Computed values

r2SCAN+rVV10 with HSE06 band edges predicts that a HgIn(01$\bar{1}$2) (R$\bar{3}$m)/aluminum nitride (11$\bar{2}$0) (P6$_3$mc) Schottky contact (remark: this method failed a lab check: a barrier's change between two metals on one substrate) has an electron barrier of 2.74 eV and a hole barrier of 2.90 eV.
r2SCAN with HSE06 band edges gives the nickel monoaluminide/gallium phosphide (100) interface (remark: this method failed a lab check: a barrier's change between two contacts on one III–V crystal; this method failed a lab check: a barrier's change between two nitrides or other such compounds on Si or Ge) an electron barrier of 1.16 eV and a hole barrier of 1.07 eV.
r2SCAN+rVV10 with HSE06 band edges predicts that R-3m Bi(01-12) on P63mc CdSe(10-10) (remark: this method failed a lab check: a barrier's change between two metals on one substrate) has an electron barrier of -0.110 eV and a hole barrier of 1.57 eV.
r2SCAN+rVV10 with HSE06 band edges predicts that a ruthenium dioxide (100) (P4$_2$/mnm)/HgCdO$_2$(11$\bar{1}$) (C2/m) Schottky contact (remark: this method failed a lab check: a barrier's change between two metals on one substrate) has an electron barrier of 0.400 eV and a hole barrier of 1.45 eV.
r2SCAN with HSE06 band edges gives HfC on GaP(110) (remark: this method failed a lab check: a barrier's change between two contacts on one III–V crystal; this method failed a lab check: a barrier's change between two nitrides or other such compounds on Si or Ge) an electron barrier of 0.951 eV and a hole barrier of 1.28 eV.
r2SCAN+rVV10 with HSE06 band edges gives ML germanium monosulfide contacted by HfSiS (remark: this method failed a lab check: a barrier's change between two contacts, against spectra) an electron barrier of 1.36 eV and a hole barrier of 1.03 eV.
r2SCAN+rVV10 with HSE06 band edges predicts that a ruthenium(0001) (P6$_3$/mmc)/silicon nitride (10$\bar{1}$0) (P6$_3$/m) Schottky contact (remark: this method failed a lab check: a barrier's change between two metals on one substrate) has an electron barrier of 3.64 eV and a hole barrier of 2.15 eV.
r2SCAN+rVV10 with HSE06 band edges predicts that a nickel(111) (Fm$\bar{3}$m)/sodium bromide (100) (Fm$\bar{3}$m) Schottky contact (remark: this method failed a lab check: a barrier's change between two metals on one substrate) has an electron barrier of 1.80 eV and a hole barrier of 3.53 eV.
r2SCAN+rVV10 with HSE06 band edges gives a nickel(100) (Fm$\bar{3}$m)/indium fluoride (10$\bar{1}$4) (R$\bar{3}$c) Schottky contact, lattice match 2 (remark: this method failed a lab check: a barrier's change between two metals on one substrate) an electron barrier of 1.60 eV and a hole barrier of 4.83 eV.
r2SCAN+rVV10 with HSE06 band edges gives a tantalum hemicarbide (0001) (P$\bar{3}$m1)/4H silicon carbide (0001)A Schottky contact (remark: this method failed a lab check: a barrier's change between two metals on one substrate) an electron barrier of 1.76 eV and a hole barrier of 1.39 eV.
r2SCAN+rVV10 with HSE06 band edges predicts that Ir(111) on TiO2-ended BaTiO3(001) (cubic perovskite structure) has an electron barrier of 0.296 eV.
r2SCAN+rVV10 with HSE06 band edges predicts that a platinum(111) (Fm$\bar{3}$m)/ceria(111) (Fm$\bar{3}$m) Schottky contact, lattice match 3 (remark: this method failed a lab check: a barrier's change between two metals on one substrate) has an electron barrier of 0.778 eV and a hole barrier of 2.70 eV.
r2SCAN+rVV10 with HSE06 band edges predicts that Pm-3m LuMg(110) on P63mc GaN(11-20) (remark: this method failed a lab check: a barrier's change between two metals on one substrate) has an electron barrier of 0.993 eV and a hole barrier of 2.21 eV.
r2SCAN with HSE06 band edges predicts that the scandium/InGaP$_2$(110) interface (remark: this method failed a lab check: a barrier's change between two contacts on one III–V crystal; this method failed a lab check: a barrier's change between two nitrides or other such compounds on Si or Ge) has an electron barrier of 0.823 eV and a hole barrier of 0.910 eV.
r2SCAN+rVV10 with HSE06 band edges gives a Pt$_6$Si$_5$(001) (P2$_1$/m)/gallium(II) sulfide (0001) (P6$_3$/mmc) Schottky contact (remark: this method failed a lab check: a barrier's change between two metals on one substrate) an electron barrier of 0.322 eV and a hole barrier of 1.96 eV.
r2SCAN+rVV10 with HSE06 band edges gives Re(0001) on Ga2O3(100) (β-gallia structure) an electron barrier of 0.473 eV.